DFT results

## amorphous InGaZnO4, In atom (neighbours O at 2.01, 2.05, 2.08, 2.30 and 2.34 Å; nearest metal Ga at 3.14 Å; 4.95 Å from the defect) at an O vacancy holding two H (charge +1; as two H on metals; the missing O was bonded to 1 Ga and 2 Zn; nearest metals Zn at 1.7 Å, Zn at 2.6 Å, Ga at 3.5 Å, Zn at 3.5 Å and Zn at 3.5 Å)
HSE06 on r2SCAN geometries results
remark: a learned potential made the glass; this method's Ga and In couplings were 30 to 70% too small in two measured radicals; the isotropic part lacks core polarization; this form is never the stable one in HSE06
a_iso(¹¹⁵In): 11.3 MHz
¹¹⁵In A-tensor principal value (smallest by absolute value): 10.7 MHz
intermediate-magnitude principal value of the ¹¹⁵In hyperfine tensor: 10.7 MHz
¹¹⁵In A-tensor principal value (largest by absolute value): 12.6 MHz